DFT results

Calculations on the (111) Cu3Au-type Au₃Li surface (11.5 Å thick film) with DFT (PBE) (remark: doubtful) yield a density of states within about 0.2 eV of the Fermi energy of 0.329 states/eV per atom. Calculations on monoclinic BaSnO₂ (P2₁/c) with SevenNet-l3i5+D3(BJ) (machine-learned potential) yield a cell volume per atom of 20 A^3/atom.